{"compound": "Pb3ZrTi2O9", "space_group": "Pm", "method": "GGA-PBE", "computed band gap [eV]": 2.1}
{"compound": "hexagonal Ge3Si3N8", "space_group": "P-6", "system": "-2.25% biaxial strain in the (0001) plane, other dimensions held", "method": "GGA-PBEsol", "remark": "doubtful", "hole mass (harmonic mean over directions) [m_e]": 1.643, "energy relative to the unstrained cell [meV/atom]": 19.98}
{"compound": "rhombohedral graphite (C)", "space_group": "R-3m", "system": "+2% biaxial strain in the (0001) plane", "method": "r2SCAN+rVV10", "strain normal to the (0001) plane [%]": 0.472}
{"compound": "orthorhombic AlB5N6", "space_group": "Amm2", "method": "SevenNet-0+D3(BJ) (machine-learned potential)", "energy of formation [eV/atom]": -1.1}
{"compound": "InGa2Bi3", "space_group": "P3m1", "method": "GGA-PBE", "density of states within about 0.2 eV of the Fermi level [states/eV per atom]": 0.136}
{"compound": "2H-CuAlO2", "space_group": "P63/mmc", "system": "at 4 GPa", "method": "GGA-PBEsol", "change in volume [%]": -2.184}
{"compound": "trigonal Cd2ZnBr6", "space_group": "P-3m1", "system": "on the lattice of Cd2ZnCl6", "method": "PBE+D3(BJ)", "computed band gap [eV]": 2.8}
{"compound": "orthorhombic WPtPd", "space_group": "Imm2", "method": "GGA-PBE", "density of states within about 0.2 eV of the Fermi level [states/eV per atom]": 0.559, "mean Fermi velocity [10⁵ m/s]": 5.126}
{"compound": "monoclinic Hf3SiO8", "space_group": "C2/m", "system": "+2% biaxial strain in the (010) plane", "method": "GGA-PBE", "lattice constant a [Å]": 9.471, "lattice constant b [Å]": 6.160, "lattice constant c [Å]": 4.839, "density [g/cm³]": 8.136, "mean distance to the nearest neighbour [Å]": 1.942, "shortest distance from O to its first shell of neighbours [Å]": 1.830}
{"compound": "ZrTiN2", "space_group": "C2/m", "method": "GGA-PBE", "lattice constant a [Å]": 13.71, "lattice constant b [Å]": 3.135, "lattice constant c [Å]": 6.267, "density [g/cm³]": 6.353, "mean distance to the nearest neighbour [Å]": 2.173, "β of the conventional cell [°]": 103.3}
{"compound": "orthorhombic NbMoC2", "space_group": "Pmm2", "system": "+1% biaxial strain in the (001) plane", "method": "PBEsol+SOC", "computed band gap [eV]": 0.0}
{"compound": "HfSnS4", "system": "freestanding sheet", "method": "HSE", "ionization energy [eV]": 7.2}
{"compound": "tetragonal KLiSnN2", "space_group": "P-4m2", "method": "PET-OMat-S (machine-learned potential)", "remark": "without LO-TO splitting", "top optical phonon [cm-1]": 525}
{"compound": "cubic Sr2MoReO6", "space_group": "Fm-3m", "method": "GGA-PBEsol", "volume [Å³/atom]": 12}
{"compound": "orthorhombic HfZrO4", "space_group": "Cmmm", "method": "r²SCAN", "energy relative to the I41/a structure [meV/atom]": 12.10}
{"compound": "EuNb2O6", "space_group": "P4/mmm", "method": "MACE-MPA-0 (machine-learned potential)", "volume [Å³/atom]": 14}